alpha-aluminum oxide (space group R3̄c, #167), Zn–H defect pair (Zn_Al–Hᵢ), charge +1, spin 1/2, about C1 symmetry, nucleus: O with 3 Al at 1.87 to 1.90 Å and 1 Zn at 2.23 Å, 2.63 Å from the atom with the most spin
functional: r2SCAN on HSE06 geometries
oxygen-17 quadrupole coupling constant (QCC): 2.78 MHz
N↑ − N↓ in the atom's Voronoi cell: 0.045 electrons